Computed values

Q: What does r2SCAN+U give for tetragonal ScCrO4 in I4_1/amd, #141?
A: The total magnetic moment per atom is 0.2 μB per atom.

Task: estimate the r²SCAN result for trigonal Co3PtN in P3m1, #156 (remark: the magnetic order is undecided).
Answer: total magnetic moment per atom 0.0 μB per atom

Task: estimate the r²SCAN result for monoclinic CdSbS2Br in C2/m, #12.
Answer: total magnetic moment per atom 0.0 μB per atom

Q: What does GGA-PBE give for hexagonal DyRhSn in P-62m, #189 (remark: 4f moments left out)?
A: The total magnetic moment per atom is 0.0 μB per atom.

Task: estimate the r²SCAN result for LuHfReNi in F-43m.
Answer: total magnetic moment per atom 0.1 μB per atom

Task: estimate the r²SCAN result for LiCuSi in Fmmm.
Answer: total magnetic moment per atom 0.0 μB per atom

Q: What does GGA-PBE give for tetragonal LaAuSb2 in P4/nmm, #129?
A: The total magnetic moment per atom is 0.0 μB per atom.

Task: estimate the GGA-PBE result for hexagonal TbPtSi in P6_3/mmc, #194 (remark: 4f moments left out).
Answer: total magnetic moment per atom 0.0 μB per atom